Computed values

Crystal  Symmetry  Case  Theory  Electron affinity [eV]
C26H36Cd2N2S6  P-1  (010) surface, ending in 2 H over H, from the bulk band edges  DFT-HSE06  1.1
monoclinic Ba2 Ga1 Li1 S4  P2_1/m, no. 11  (10-4) surface plane, terminated by a half-occupied layer of Ba2 Ga1 Li1 S4 over Ba2 Ga1 Li1 S4, from the bulk band edges  r2SCAN+rVV10  2.1
zircon-type yttrium arsenate  I4_1/amd, no. 141  (110) surface plane, terminated by 2 O over YAs, from the bulk band edges  DFT-HSE06  3.1
CsGaTe2  C2/c  (110) surface, ending in GaTe2 over CsTe, from the bulk band edges  r2SCAN+rVV10  2.9
K3Na(SO4)2  P-3m1  (11-20) surface, ending in 2 O over K3NaS2O4, from the bulk band edges  DFT-HSE06  0.2
orthorhombic Al2 Fe1  Fddd, no. 70  (111) surface plane, terminated by Al over Al and Fe, from the bulk band edges  DFT-r2SCAN  3.9
orthorhombic As1 In1 Se3  Cmc2_1, no. 36  (010) surface plane, terminated by Se over Se and As, from the bulk band edges  DFT-HSE06  4.6
tetragonal C8 N8 Ni2 W1  I4/mcm, no. 140  (211) surface plane, terminated by C over N, C and C, from the bulk band edges  DFT-r2SCAN  4.8
orthorhombic La1 O7 Ta1 Y2  Cmcm, no. 63  (110) surface plane, terminated by a half-occupied layer of O over 2 O and Y, from the bulk band edges  DFT-r2SCAN  2.1
monoclinic Fe1 Ga2 O12 P3  C2, no. 5  (10-1) surface plane, terminated by O over O and GaPO2, from the bulk band edges  DFT-HSE06  4.5
chalcopyrite copper gallium telluride  -  (101) surface plane, terminated by Cu over Te, from the bulk band edges  DFT-HSE06  3.7
orthorhombic Ca3 O7 Sn2  Cmc2_1, no. 36  (110) surface plane, terminated by O (out of CaO) over Ca (out of CaO) and SnO2, from the bulk band edges  DFT-r2SCAN  2.9